formula; symmetry; case; method; remark; result
reaction AlH(Me-amd)* → Al(Me-amd)* + H* on Al/Cu-terminated θ-CuAl2(101); -; Me-amd: N,N'-dimethylacetamidinate; optB88-vdW//rev-vdW-DF2; this method puts whole depositions too far uphill; reaction energy (each species adsorbed separately) -0.06 eV
in-plane migration of the substitutional S plus Al-site vacancy pair along the Σ3 (112)[1-10] symmetric tilt boundary of NiAl with the CsCl structure; -; -; RPBE; "not checked against measurements; may depend on the cell's width; the defect's lowest form includes an antisite, and might come apart; a path might leave an antisite behind; a lower path may exist"; "migration barrier (along [1-10]) 1.73 eV; migration barrier (along [11-1]) 1.88 eV; migration barrier in the easiest direction minus the bulk's -0.20 eV; migration barrier in the easiest direction minus the bulk's, plus the segregation energy -0.78 eV"
monoclinic HfO2; P21/c; C on O's site next to a vacancy of O, on the O site with 3 Hf neighbours at a mean 2.08 Å and the O site with 3 Hf neighbours at a mean 2.08 Å, net spin 1 μB at charge +3 and 0 μB at charge +2, in a metastable form at charge +2; HISS; "it has rearranged away from the named sites; one charge is never the lowest (negative U); the host also self-traps holes; such barriers missed their lab check, and real ones can be far lower"; Marcus capture barrier (hole capture at charge +2) 1.07 eV
clean hexagonal La2O3(0001); -; C atom (bonded to H and 2 C, and to La of the surface) of intact adsorbed hexafluoroacetylacetone (enol), adsorption density 0.83 nm⁻²; r²SCAN ΔSCF on r²SCAN+rVV10 geometries; "its lab check passed, but had no case like this; a little less sure, as it converged slowly"; core-level C 1s binding energy (from the vacuum level of the adsorbate-free surface, calibrated to one measured line) 288.93 eV
α-cristobalite SiO2(101) with 4.9 single silanols per nm²; -; loss peak (mostly the O-H stretch of hydrogen-bonded OH bonded to Si) in the infrared difference spectrum (after less before, reacting groups only, field normal to the surface, 20 cm-1 line width) of the step O-HfCl3* + MeOH → O-HfCl2(OMe)* + HCl (earlier: HfCl4 binds at O-H and loses Cl as HCl), 1.6 nm² cell; r²SCAN+rVV10; "not checked against measurements; the product may have lower forms"; infrared intensity lost (per cell, as that of one line of the same height) 110 km/mol
polar orthorhombic (Pca21) Hf0.5Zr0.5O2 with N on 3.12% of the anion sites and compensating vacancies on 1.56% of the O sites; -; (001) film at 0% biaxial strain, one quasi-random Hf16Zr16O61N2 cell, uniform polarization reversal with oxygen crossing the cation planes, through Pbcm; DFT (LDA); "the same calculation in r2SCAN+rVV10 missed its lab check; real films switch at far lower fields"; "intrinsic coercive field from the path's steepest slope (forward) 19.4 MV/cm; intrinsic coercive field from the path's steepest slope (backward) 19.3 MV/cm"
the reaction SiBr2Cl2* → SiBrCl2* + Br* on Si-terminated ZrSi2(021) (axes c < a < b); -; -; harmonic transition-state theory on optB88-vdW//rev-vdW-DF2; "the same calculation in rev-vdW-DF2 missed its lab check on barriers; DFT didn't follow the whole path"; "log10 of the forward rate constant in s⁻¹ (200 °C) 10.1; log10 of the forward rate constant in s⁻¹ (300 °C) 10.5; log10 of the forward rate constant in s⁻¹ (400 °C) 10.8; log10 of the backward rate constant in s⁻¹ (300 °C, per site at unit coverages) -4.9; log10 of the reaction probability per collision from the gas (300 °C) -1.9"
zincblende Si0.5Ge0.5; -; phosphorus substituting for silicon adjacent to phosphorus substituting for germanium, an ordered alloy, charge +1, spin 1/2, about C3v symmetry, nucleus: Si with 4 Ge at 2.40 Å, 7.95 Å from the atom with the most spin, mean of 3 alike; PBEsol on HSE06 geometries; -; net spin on the atom (in its Voronoi cell) 0.016 electrons
gas-phase proton-transfer reaction Nb(OH)3Cl2 + H2O → Nb(OH)4Cl + HCl; -; -; ωB97M-V on a saddle from the learned potential OrbMol-v2; "not checked against measurements; DFT didn't confirm this saddle"; transition-state electronic energy relative to the separated reactants (singlet path, step 2 of 2) -4.5 kJ/mol
low-density amorphous structure of InGaZnO4 at 5.24 grams per cubic centimetre; -; "O atom (neighbours Ga at 1.89 Å (which has 4 O), In at 2.25 Å (5 O), In at 2.29 Å (5 O), In at 2.36 Å (5 O); 2.66 Å from the defect) at an O vacancy (charge +2; the missing O was bonded to 1 In, 1 Ga and 1 Zn; nearest metals In at 2.2 Å, Zn at 2.7 Å, Ga at 2.8 Å, Zn at 3.0 Å and Zn at 3.2 Å), broadening = 1 eV, energy calibrated to expt. ZnO peak"; LAK with a full core hole on r²SCAN geometries; "not checked against measurements; a learned potential made the glass"; "peak cross-section of the O K-edge absorption (1st of 4 peaks) 0.89 Mb; peak cross-section of the O K-edge absorption (2nd of 4 peaks) 0.68 Mb; peak cross-section of the O K-edge absorption (3rd of 4 peaks) 0.68 Mb; peak cross-section of the O K-edge absorption (4th of 4 peaks) 0.46 Mb"
intact Si–O bond near the amorphous La2O3/amorphous SiO2 interface; -; 2.7 Å into the amorphous SiO2 from interface 1, total charge 0, reaction: Si-O + NH3 → Si-NH2 + H-O; RPBE; "one path at one site in one model; not checked against measurements"; "energy of the initial state relative to the neutral site alone and NH3 in the gas 0.13 eV; energy of the transition state relative to the neutral site alone and NH3 in the gas 2.73 eV; energy of the final state relative to the neutral site alone and NH3 in the gas -0.06 eV"
non-crystalline In–Ga–Zn oxide with [In]:[Ga]:[Zn] = 1:1:2; -; "O atom (bonded to 4 Zn; 3.14 Å from the defect) at an O vacancy holding one H (charge -1; as H on metal; the missing O was bonded to 1 In, 1 Ga and 2 Zn; nearest metals In at 2.0 Å, Zn at 2.0 Å, Zn at 2.1 Å, Ga at 2.2 Å and Zn at 3.4 Å)"; DFT-r2SCAN; "not checked against measurements; a learned potential made the glass; metals trap two of the electrons, and in HSE06 such forms are almost never as stable as charge +1; without the cell's charged background, about 0.2 eV higher per unit of positive charge; with the core hole its sign may differ"; "initial-state O 1s binding-energy shift (relative to its element's mean in the defect-free film) 0.06 eV; initial-state O 1s binding-energy shift (relative to the same atom without the defect) 0.01 eV"